First-principles data

crystal; space group; system; theory; remark; result; measured
Ga1 P2 Sb1; P3m1; in the GaAlP2 lattice; DFT-LDA; -; "mean distance to the nearest neighbour 2.325 Å; mean distance from the Sb site to its 4 nearest neighbours 2.501 Å"; -
HfGeO4; I41/a; +2.25% shear strain between [100] and [001]; DFT (r2SCAN); -; "mean distance to the nearest neighbour 1.831 Å; shortest distance from Hf to its first shell of neighbours 2.114 Å; longest distance from Hf to its first shell of neighbours 2.279 Å"; -
Fe2CoAu; P4/mmm; -4.5% biaxial strain in the (110) plane, other dimensions held; DFT (PBE); doubtful; mean distance to the nearest neighbour 2.402 Å; -
S6 Sn2 Ti1; P-3m1; biaxially strained by +1.6% in the (0001) plane, cell otherwise fixed; PBE+D3(BJ); -; "mean distance to the nearest neighbour 2.542 Å; shortest distance from Sn to its first shell of neighbours 2.574 Å; longest distance from Sn to its first shell of neighbours 2.575 Å"; -
Mn1 O6 Sr2 Ti1; P4/mmm; [110], [001] shear strain component = +3%; DFT-LDA; not the ground state; "mean distance to the nearest neighbour 2.032 Å; shortest distance from O to its first shell of neighbours 1.844 Å; longest distance from O to its first shell of neighbours 1.939 Å"; -
cerium tritelluride; -; sheet; DFT (PBEsol); -; "mean distance to the nearest neighbour 3.141 Å; height between the outermost atoms 8.972 Å; lattice constant a 4.352 Å; mean distance from the Ce site to its 9 nearest neighbours 3.230 Å"; -
ordered CsCl0.5Br0.5; P4mm; biaxially strained by -1.5% in the (001) plane, cell otherwise fixed; DFT (PBE); -; "mean distance to the nearest neighbour 3.668 Å; shortest distance from Br to its first shell of neighbours 3.722 Å; longest distance from Br to its first shell of neighbours 3.727 Å"; -
Ni2PBr; R3m; on the lattice of Cu2PBr; DFT (PBE); -; "mean distance to the nearest neighbour 2.245 Å; mean distance from the Ni site to its first shell of neighbours 2.341 Å"; -
Mn2 Zr1; Fd-3m; in the ZrV2 lattice; DFT (PBEsol); -; "mean distance to the nearest neighbour 2.713 Å; mean distance from the Mn site to its 6 nearest neighbours 2.566 Å"; -
C1 Si7; P-43m; [110], [001] shear strain component = +1.8%; DFT (PBEsol); -; "mean distance to the nearest neighbour 2.118 Å; shortest distance from C to its first shell of neighbours 1.993 Å; longest distance from C to its first shell of neighbours 2.009 Å"; -
Ni1 Pd1 Si2; Pmn2_1; +3% [001] uniaxial strain, lateral dimensions fixed; DFT-LDA; -; "mean distance to the nearest neighbour 2.341 Å; shortest distance from Si to its first shell of neighbours 2.332 Å; longest distance from Si to its first shell of neighbours 2.708 Å"; -
S1 Se1 Ta1; -; sheet, biaxially strained in plane by +2%; DFT (PBE); -; "mean distance to the nearest neighbour 2.542 Å; height between the outermost atoms 3.193 Å; shortest distance from Ta to its first shell of neighbours 2.495 Å; longest distance from Ta to its first shell of neighbours 2.636 Å"; -
ordered W0.75Mo0.25C; Imm2; +1.5% [100] uniaxial strain, lateral dimensions fixed; DFT (PBEsol); -; "mean distance to the nearest neighbour 2.190 Å; shortest distance from C to its first shell of neighbours 2.185 Å; longest distance from C to its first shell of neighbours 2.202 Å"; -
ordered InTe0.5Se0.25S0.25; P3m1; -; PBE+D3(BJ); -; "mean distance to the nearest neighbour 2.720 Å; lattice constant a 4.135 Å; lattice constant c 16.76 Å; mean distance from the In site to its 4 nearest neighbours 2.740 Å"; -
ordered WS1.75Se0.25; P3m1; [1-100], [0001] shear strain component = +5.4%; PBE+D3(BJ); -; "mean distance to the nearest neighbour 2.416 Å; shortest distance from S to its first shell of neighbours 2.401 Å; longest distance from S to its first shell of neighbours 2.413 Å"; -
Fe6PtPd5; P4/mmm; -2.4% uniaxial strain along [100], other dimensions held; DFT (PBE); -; "mean distance to the nearest neighbour 2.643 Å; shortest distance from Pt to its first shell of neighbours 2.643 Å; longest distance from Pt to its first shell of neighbours 2.708 Å"; -
Mg1 Mn1 S1 Se1; -; sheet, in the MnFeSSe lattice; DFT (PBEsol); -; "mean distance to the nearest neighbour 2.381 Å; height between the outermost atoms 3.178 Å; mean distance from the Mg site to its 8 nearest neighbours 2.502 Å"; -
Pt2 S6 Sn1; -; sheet, in the SnPt2Se6 lattice; DFT (PBE); -; "mean distance to the nearest neighbour 2.450 Å; height between the outermost atoms 2.650 Å; mean distance from the S site to its 3 nearest neighbours 2.511 Å"; -
AuCu3-type LaPb3; -; biaxially strained by +2% in the (001) plane, cell otherwise fixed; DFT (r2SCAN); -; "mean distance to the nearest neighbour 3.534 Å; shortest distance from La to its first shell of neighbours 3.534 Å; longest distance from La to its first shell of neighbours 3.569 Å"; -
Al1 As3 In2; Imm2; in the In2AlP3 lattice; DFT (r2SCAN); -; "mean distance to the nearest neighbour 2.432 Å; mean distance from the As site to its 4 nearest neighbours 2.493 Å"; -
ordered W0.75Mo0.25Se2; Pmm2; +3.6% [010] uniaxial strain, lateral dimensions fixed; PBE+D3(BJ); -; "mean distance to the nearest neighbour 2.535 Å; shortest distance from W to its first shell of neighbours 2.531 Å; longest distance from W to its first shell of neighbours 2.537 Å"; -
cubic lead titanate; Pm-3m; -; DFT (PBEsol); -; "mean distance to the nearest neighbour 2.121 Å; lattice constant a 3.917 Å; mean distance from the Ti site to its 6 nearest neighbours 1.959 Å"; a = 3.961 Å (cubic perovskite)
Ga5 P6 Sb1; P3m1; in the Ga5AlP6 lattice; DFT (PBEsol); -; "mean distance to the nearest neighbour 2.321 Å; mean distance from the Sb site to its 4 nearest neighbours 2.632 Å"; -
In6GaAlN8; P3m1; +3% biaxial strain in the (0001) plane, other dimensions held; DFT-LDA; -; "mean distance to the nearest neighbour 2.027 Å; shortest distance from Al to its first shell of neighbours 1.899 Å; longest distance from Al to its first shell of neighbours 1.954 Å"; -